Computed values

At the PBEsol level, a phosphorus-for-arsenic substitution (P_As) (4-fold site) in As2CaPd (P21/m, monoclinic) (1/16 substitution) shows a mean density of states in a window of roughly ±0.4 eV centred on EF of 0.340 states/eV per atom.

At the HISS level, a neutral vacancy on the copper sublattice (V_Cu) (next to 5 Al, 6 Cu and 1 Ga) in Al4Cu7Ga (P-1, triclinic) (calculated in a cell of 24 atoms) shows a mean density of states in a window of roughly ±0.4 eV centred on EF of 0.181 states/eV per atom.

At the LDA level, a neutral Sn vacancy in Ba5Sn2Bi (I4/mcm) (32-atom cell) shows a mean density of states in a window of roughly ±0.4 eV centred on EF of 0.576 states/eV per atom.

At the r2SCAN+rVV10 level, neutral antisite magnesium on the yttrium sublattice (Mg_Y) (12-fold site) in MgSn2Y (I-42m, tetragonal) (calculated in a cell of 32 atoms) shows a mean density of states in a window of roughly ±0.4 eV centred on EF of 0.267 states/eV per atom.

At the HSE06 level, a neutral Zn-on-Ti antisite (site 2 of 3) in Ti5MoZn4 (P4/mmm) (40-atom cell) shows a mean density of states in a window of roughly ±0.4 eV centred on EF of 0.555 states/eV per atom.

At the r2SCAN level, a gold-for-nickel substitution (Au_Ni) in NbNi2 (Fd-3m, cubic) (1/16 substitution) shows a mean density of states in a window of roughly ±0.4 eV centred on EF of 0.949 states/eV per atom, a spin polarization around the Fermi energy of 7.75 %, a total spin moment ms of the cell of 11.19 μB and a largest on-site spin moment of 0.652 μB.

At the r2SCAN level, a zirconium-for-hafnium substitution (Zr_Hf) (site 2 of 2) in C2GaGeHf4 (P-6m2, hexagonal) (1/16 substitution) shows a mean density of states in a window of roughly ±0.4 eV centred on EF of 0.305 states/eV per atom.

At the r2SCAN+rVV10 level, a neutral vacancy on the cobalt sublattice (V_Co) (site 1 of 3) in Co5Ge (Cmmm, orthorhombic) (calculated in a cell of 36 atoms) shows a mean density of states in a window of roughly ±0.4 eV centred on EF of 0.765 states/eV per atom, a spin polarization around the Fermi energy of -58.20 %, a total spin moment ms of the cell of 49.84 μB and a largest on-site spin moment of 1.929 μB.

According to mBEEF, a neutral Ni vacancy (site 4 of 4) in Ir3PtNi4Si8 (Pm) (32-atom cell) has a mean density of states in a window of roughly ±0.4 eV centred on EF of 0.240 states/eV per atom.

According to r2SCAN+SOC, a copper-for-silicon substitution (Cu_Si) in ditantalum silicide (Ta2Si) (I4/mcm, tetragonal) (1/8 substitution) has a mean density of states in a window of roughly ±0.4 eV centred on EF of 0.510 states/eV per atom.

According to vdW-DF2, a neutral Ca vacancy (site 2 of 3) in SrCa3Au4 (P4/mmm) (32-atom cell) has a mean density of states in a window of roughly ±0.4 eV centred on EF of 0.622 states/eV per atom.

At the r2SCAN+rVV10 level, vanadium disulfide (VS2) (P63mc, hexagonal) shows a mean density of states in a window of roughly ±0.4 eV centred on EF of 0.599 states/eV per atom.

At the r2SCAN level, a tantalum-for-titanium substitution (Ta_Ti) in Al2Ni4ScTi (P4/mmm, tetragonal) (1/4 substitution) shows a mean density of states in a window of roughly ±0.4 eV centred on EF of 0.636 states/eV per atom.

At the N12 level, neutral interstitial nitrogen (N_i) in CuIn4 (C2/m, monoclinic) (calculated in a cell of 30 atoms) shows a mean density of states in a window of roughly ±0.4 eV centred on EF of 0.392 states/eV per atom.

According to r2SCAN+SOC, O substituting for N (site 1 of 7) in Hf3Ti4N7 (R3m) (4.76% O) has a mean density of states in a window of roughly ±0.4 eV centred on EF of 0.382 states/eV per atom.

At the r2SCAN+SOC level, a tungsten-for-niobium substitution (W_Nb) in niobium digermanide (NbGe2) (P6422, hexagonal) (1/9 substitution) shows a mean density of states in a window of roughly ±0.4 eV centred on EF of 0.330 states/eV per atom.